First-principles data

formula, symmetry, theory, bulk resistivity at room temperature [uOhm cm]
AgIn5La, P4/mmm, r2SCAN meta-GGA, 23.2
Rh2SiZr, Cmcm, DFT (PBEsol), 37.9
IrY2Zn, P21/m, r2SCAN meta-GGA, 48.1
SiTaTi, Fddd, r2SCAN meta-GGA, 41.2